Simulation summary

| compound | space group | functional | remark | excess enthalpy over a mechanical mixture of Pmm2 Pb2MgGeS4 and Pmm2 Pb2MgGeSe4 [meV/atom] |
|---|---|---|---|---|
| Pb4Mg2Ge2SeS7 | Fmm2 | MN15 | doubtful: it includes the strain energy of another functional's geometry | 5.230 |